DFT results

Zr<sub>3</sub>SiN (Cmcm), germanium substituting for silicon (GeSi), 1 in 6 / r²SCAN / a 3.472 Å / cell parameter along the b axis 11.14 Å / unit cell dimension c 8.611 Å / mean dopant-site bond length (CN = 8) 2.815 Å / lattice volume change on a per-atom basis 0.277 %